First-principles data

With DFT-r2SCAN, we obtain for Gd2Hf2O5S2 (space group I4/mmm) a mean spins with what they induce (Gd) of 7 μB.
Calculations on NiV2Se4 (space group P-3m1) with DFT-r2SCAN yield a mean spins with what they induce (Ni) of 1.5 μB and a mean spins with what they induce (V) of 1.76 μB.
With DFT-r2SCAN, we obtain for Ti$_2$V$_2$Zn (space group I4/mmm) (remark: With all its spins parallel, the crystal lies 18 meV per spin above this order in r2SCAN, which is far less than in the model. So its spins don't follow the model, and none of these values can be relied on) a mean spins with what they induce (V) of 1.26 μB.
Calculations on RbVOF$_3$ (space group Pbam) with r²SCAN+U yield a mean spins with what they induce (V) of 1 μB.
Calculations on weberite Na$_2$NiGaF$_7$ with r²SCAN+U yield a mean spins with what they induce (Ni) of 2 μB.
With DFT-r2SCAN, we obtain for SrLaZnRuO$_6$ (space group Pc) a mean spins with what they induce (Ru) of 3 μB.
Calculations on FeCr$_2$TiO$_6$ (space group P1) with r²SCAN+U yield a mean spins with what they induce (Fe) of 4 μB.
With DFT-r2SCAN, we obtain for Fe2RhAl4 (space group P2/m) a mean spins with what they induce (Fe) of 1.81 μB.
With DFT-r2SCAN, we obtain for NbCrGe (space group P-62m) a mean spins with what they induce (Cr) of 2.36 μB.
With r²SCAN+U, we obtain for EuI$_2$ (space group Pnma) a mean spins with what they induce (Eu) of 6.96 μB.
With r²SCAN+U, we obtain for Y$_2$CoGeO$_6$ (space group P2$_1$/c) a mean spins with what they induce (Co) of 3 μB.
Calculations on K$_2$CuCl$_2$F$_2$ (space group Cmce) with r²SCAN+U yield a mean spins with what they induce (Cu) of 1 μB.
Calculations on Cs2Co3CrF12 (space group R-3m) with DFT-r2SCAN yield a mean spins with what they induce (Co) of 3.31 μB and a mean spins with what they induce (Cr) of 2.95 μB.
With DFT-r2SCAN, we obtain for Gd$_3$ReO$_7$ (space group Cmcm) a mean spins with what they induce (Re) of 2 μB.
Calculations on Fe$_2$ZrGe (space group Fm$\bar{3}$m) with DFT-r2SCAN yield a mean spins with what they induce (Fe) of 1.55 μB.
Calculations on KNaFeCl$_4$ (space group P2$_1$) with r²SCAN+U+rVV10 yield a mean spins with what they induce (Fe) of 4 μB.